crystal & system & theory & remark & F–Hf(surf) bond length [Å] & height above the topmost non-hydrogen atom of the adsorbate-free surface [Å] \\
\hline
bare m-HfO2(-111) surface & F atom (bonded to Hf of the surface) of reacted hexafluorobutadiene (split into C4F5 (on Hf and O) and F (on Hf)), coverage 0.76 per nm² & r2SCAN+rVV10 & other products may be lower & 1.93 & 1.0 \\